First-principles data

Calculations on the reaction WF6 → WF5* + F* (dissociative adsorption) on bare monoclinic WO3(001) (1.08 nm² cell) with r2SCAN+rVV10 yield a Bader charge of the reacting O atom at the transition state of -1.06 e and a Bader charge of the reacting F atom at the transition state of -0.69 e.
With r2SCAN+rVV10, we obtain for the etch step H(g) → H (on its neighbour O), with none of the surface's bonds parted, though O-Si is stretched to 2.3 Å (the first reaction of H• near the Si-O back bond of (*O)2(*S)SiF; S in place of one of the site's O neighbours) on SiO2(101) (α-cristobalite) with a surface hydroxyl density of 4.9 nm⁻² in the form of single silanols (1.63 nm² supercell) a Bader charge of the reacting O atom at the transition state of -1.56 e and a Bader charge of the reacting H atom at the transition state of 0.27 e.